DFT results

Task: estimate the DFT-r2SCAN result for Pd₁₃Sn₂ (0 1 0) (P1̄) (film 11.9 angstroms in thickness).
Answer: surface energy 1.58 J/m²

Task: estimate the BEEF-vdW result for Nb₁₁Mo (0 1 0) (Cmmm) (film 20.8 angstroms in thickness) (remark: doubtful: it includes the strain energy of another functional's geometry).
Answer: surface energy 2.25 J/m²

Task: estimate the vdW-DF2 result for BeZn₃S₄ (1 0 0) (I4̄2m) (film 13.1 angstroms in thickness) (remark: doubtful: it includes the strain energy of another functional's geometry).
Answer: surface energy 1.25 J/m²

Task: estimate the MACE-MPA-0 (machine-learned potential) result for the (0001) surface of RuIr3 (P63/mmc) (10.9 Å film).
Answer: surface energy 2.42 J/m²